Simulation summary

Q: What does RPA@r²SCAN give for Mg2ScN (R-3m)?
A: The ΔH_f is -0.37 eV per atom.

Q: What does r²SCAN give for LiBi2NbO6 (R3) (R3 order with 40% unlike pairs) (remark: doubtful: a label or description may not fit the structure that was computed)?
A: The V/N is 14.2 Å3/atom.